Simulation summary

At the DFT (LDA) level, trigonal GeInTe₃ (space group #162) shows an elastic constant C44 of 9.67 GPa and a Poisson's ratio (Hill average) of 0.267.

According to DFT (LDA), the monoclinic BiIn₃S₆ (010) surface (space group #11) (3.9 Å film) has an ionization energy of 6.15 eV.